α-cristobalite SiO₂(101) surface with a single-silanol density of 4.9 nm⁻², reaction O-Mg(C5H5)* + H2O → O-Mg(OH)* + CpH (co-reactant's ligand exchange; following O-H* + MgCp2 → O-Mg(C5H5)* + CpH; the grafted Mg is bonded to one O and one OH of the surface), 1.63 nm² surface cell by r2SCAN+rVV10 -> zero-point correction to the activation barrier (from the adsorbed state) -0.15 eV, zero-point correction to the transition-state energy (relative to the separated reactants) -0.03 eV, zero-point correction to the adsorption energy before reaction 0.12 eV, zero-point correction to the reaction energy (from the separated reactants to the separated products) 0.03 eV
gaseous AlCl(NCO), name: chloro(isocyanato)aluminium by binary-encounter-Bethe (BEB) theory on Hartree-Fock orbitals with an ωB97M-V threshold (remark: not checked against measurements) -> peak total electron-impact ionization cross section 9.73 Å², electron energy at the peak of the ionization cross section 76 eV
gaseous Al(CH2tBu)Cl, name: chloro(neopentyl)aluminium by ωB97M-V//ωB97X-D3(BJ) (remark: not checked against measurements) -> adiabatic ionization energy 6.26 eV
amorphous InGaZnO4 of low density (5.24 g/cm³), 24 Zn atoms, defect-free, quenched sample 7 by r2SCAN with semicore states (remark: such values missed their lab check; a learned potential made the glass) -> mean size of the quadrupole coupling C_Q of ⁶⁷Zn (over all) 24.1 MHz, mean size of the quadrupole coupling C_Q of ⁶⁷Zn (over the 23 bonded to 4 O) 24.6 MHz
unsupported 6-cation-layer (100) slab cleaved from ferroelectric o-ZrO₂ (Pca21), polar axis c, 1×2 cell, bare, doped with 1 Ti for Zr per 51 Å² cell, dopants in the outermost cation layer by LDA on r2SCAN+rVV10 geometries (remark: the same calculation in r2SCAN+rVV10 missed its lab check; includes the doped film's leaving its phase with the dopants in the middle) -> segregation energy from the film's middle (negative if favorable) -0.412 eV per Ti
zinc-blende CdTe (F-43m), Sn on Te's site by HSE -> distance from the Sn atom to its nearest neighbour, Cd (charge -1) 2.69 Å, displacement of the Sn atom from the lattice site (charge -1) 0.10 Å, distance from the Sn atom to its nearest neighbour, Cd (charge -2) 2.66 Å, displacement of the Sn atom from the lattice site (charge -2) 0.10 Å
cyclo[CH(O)CHCHCHCHCHCHCH]* → cyclo[CHCHCHCHCHCHCHCH]* + O* on Cu(111) by rev-vdW-DF2 -> O-C distance in the transition state (breaking bond) 1.95 Å, magnitude of the transition state's imaginary frequency (rigid slab) 290 cm-1, net Bader charge on the adsorbate in the transition state -1.02 e, zero-point correction to the forward barrier -0.03 eV
the gas-phase dissociative ionization e⁻ + IrO2I → IrO2 + I⁺ + 2 e⁻ by PBE0-D3(BJ)//ωB97X-D3(BJ) (remark: not checked against measurements; includes a large, rough spin-orbit shift) -> thermochemical threshold energy at 0 K 12.99 eV
electron-impact ion-pair formation from gas-phase Ti(SiCl₃)Cl₃ producing TiCl₃⁻ and SiCl₃⁺ by r2SCAN-D4//ωB97X-D3(BJ) (remark: not checked against measurements) -> thermochemical threshold energy at 0 K 7.93 eV
amorphous gallium-zinc oxide (1:1 Ga:Zn), Zn atom (bonded to 4 O; 3.39 Å from the defect) at interstitial H (charge -1; as H on metal; nearest metals Ga at 1.6 Å, Ga at 2.2 Å, Ga at 3.0 Å, Zn at 3.1 Å and Zn at 3.3 Å) by LAK on r2SCAN geometries (remark: such values missed their lab check; a learned potential made the glass; usually not the lowest form at this charge) -> quadrupole coupling C_Q of ⁶⁷Zn -22.4 MHz
gaseous tungsten hexafluoride (WF6), W atom (bonded to 6 F), isolated gas-phase molecule by HSE06 ΔSCF on r2SCAN+rVV10 geometries (remark: its lab check passed, but lacked some of these elements; its calibration, in a metal, may not carry over; functionals disagree widely; less sure for a transition metal in a compound) -> core-level W 4f7/2 binding energy (from the vacuum level, calibrated to one measured line) 46.72 eV
In-Ga-Zn oxide (amorphous, 1:3:2 metal atomic ratio), H atom (neighbours Ga at 1.59 Å (which has 3 O); nearest O at 2.75 and 2.82 Å) at an O vacancy holding two H (charge +2; as one H on metal and a hydroxyl; the missing O was bonded to 1 Ga and 3 Zn; nearest metals Ga at 1.7 Å, Zn at 2.1 Å, Zn at 2.2 Å, Zn at 2.7 Å and Ga at 3.0 Å) by r²SCAN (remark: such values missed their lab check, which had only other elements; a learned potential made the glass; includes a lasting rearrangement of the glass) -> quadrupole coupling C_Q of ²H 0.067 MHz, field-gradient asymmetry η 0.09
Os₄La₇C₉ (#12), structure optimized with r2SCAN, axes chosen so that a > c > b by r2SCAN with spin–orbit coupling + Boltzmann transport with a constant mean free path (remark: not checked against measurements) -> transverse orbital magnetoresistance Δρ/ρ (averaged over three axes, with field times mean free path at 100 T nm) 1.7 %, transverse orbital magnetoresistance Δρ/ρ (averaged over three axes, with field times mean free path at 1000 T nm) 45 %, longitudinal orbital magnetoresistance Δρ/ρ (averaged over three axes, with field times mean free path at 100 T nm) 0.93 %, longitudinal orbital magnetoresistance Δρ/ρ (averaged over three axes, with field times mean free path at 1000 T nm) 31 %
F_O defect in a-In-Ga-O (In/Ga = 1/2), O site originally coordinated by two Ga at 1.89 and 2.10 Å and two In at 2.21 and 2.24 Å by HSE (remark: a learned potential made the glass; not checked against measurements; one site in one model) -> reaction energy of filling the O vacancy (negative if favourable) (from ½F2, charge 0 when empty and +1 when filled, Fermi level at the conduction band minimum) -4.64 eV, reaction energy of filling the O vacancy (negative if favourable) (from ½F2, charge +2 when empty and +1 when filled, Fermi level at the conduction band minimum) -4.31 eV
wurtzite AlN, Ru at the Al position (Ru_Al) by r²SCAN (remark: this charge state isn't settled) -> distance from the Ru atom to its nearest neighbour, N (charge -1) 2.12 Å, displacement of the Ru atom from the lattice site (charge -1) 0.24 Å
the gas-phase oxidative addition MoCp(CO)(NO) + SiH2Cl2 → Mo(SiH2Cl)CpCl(CO)(NO) by ωB97X-D3(BJ) -> Si-Cl distance (broken bond, in the product) 2.62 Å, Si-Cl Mayer bond order (broken bond, in the product) 0.28, Mo-Si distance (new bond in the product) 2.49 Å, Mo-Si Mayer bond order (new bond in the product) 0.77, Mo-Cl distance (new bond in the product) 2.46 Å, Mo-Cl Mayer bond order (new bond in the product) 0.77
the aqueous oxidation of the Si-Si bond of SiH2(OH)-Si(SiH3)(GeH3)2 (a cluster model of SiGe) by H2O2, 3 further explicit waters, etchant at 1 mol/L, multistep oxidation by r2SCAN-D4/SMD//B3LYP-D4 (remark: this method missed its lab check; the change with temperature is unreliable) -> log10 of the Eyring rate per bond in s⁻¹ (80 °C, 1 mol/L of etchant) 1.9
monoclinic (P21/c) ZrO2 with Ce on 6.25% of the cation sites, clamped to the polar phase's (111) plane at -3% biaxial strain, in its own lowest orientation, one quasi-random Zr30Ce2O64 cell by r2SCAN+rVV10 (remark: not checked against measurements) -> energy relative to the polar Pca21 film 23.7 meV per formula unit
amorphous TiSi2O6, one H2 molecule, at one cell's lowest site, centred 3.09 Å from the nearest atom of the undisturbed glass, closest contact H to O 2.90 Å by PBE0-D3(BJ) on r2SCAN+rVV10 geometries (remark: not checked against measurements; a learned potential made the glass) -> solution energy (from the free gas, negative if bound) -0.17 eV
wurtzite Al₀.₆₇Sc₀.₃₃N with substitutional Ca on 12.5% of cations, charge-compensated by N vacancies on 4.17% of the N sublattice, σ = 0, Al₂₆Sc₁₆Ca₆N₄₆ SQS (one configuration), homogeneous P reversal, wurtzite → h-BN-like → inverted wurtzite by HSE06 on r2SCAN+rVV10 geometries (remark: not checked against measurements) -> switching barrier 44.8 meV per formula unit
aqueous Si–N hydrolysis of the Si(NH₂)₂F-NHSiH₃ cluster model of SiN_x with water as the attacking species, neat H₂O, associative path, 3 added explicit H₂O by ωB97M-V/SMD//B3LYP-D4 (remark: this method missed its lab check; ωB97M-V's Si-N barriers are far below those from measured etch rates) -> gas-phase electronic part of the Gibbs energy barrier at 25 °C 8.7 kJ/mol, continuum solvation part of the Gibbs energy barrier at 25 °C -4.4 kJ/mol, zero-point part of the Gibbs energy barrier at 25 °C 6.4 kJ/mol, thermal enthalpy part of the Gibbs energy barrier at 25 °C -9.0 kJ/mol, entropic (-TΔS) part of the Gibbs energy barrier at 25 °C 62.6 kJ/mol
aqueous oxidation of the Si-C bond of Si(OH)3-CH3 (a cluster model of a low-k organosilicate) by peracetic acid, microsolvated by 3 additional H2O, etchant at 1 M, multistep oxidative route, not the lowest identified by r2SCAN-D4/SMD//B3LYP-D4 (remark: this method missed its lab check; a structure keeps a stray imaginary mode) -> Gibbs energy barrier at 25 °C (largest rise from the reactants or any minimum reached first) 108.2 kJ/mol
the reaction CF2O* → CF2* + O* on Ir(111) by rev-vdW-DF2 (remark: this method missed its lab check) -> activation barrier from the adsorbed reactant 0.78 eV, energy of the transition state relative to the gas-phase reactant 0.30 eV
the (-102) twin boundary in monoclinic ZrO2 by HSE (remark: not checked against measurements; the cut leaves faces that lie above the crystal's plain ones) -> work of separation 2.29 J/m²